DFT results

Ni2RuGa3 (P-3m1, no. 164) / DFT-PBE (remark: doubtful: it includes the strain energy of another functional's geometry) / ΔH_mix relative to RuGa (Pm-3m) and NiGa (Pm-3m) 13.71 meV atom⁻¹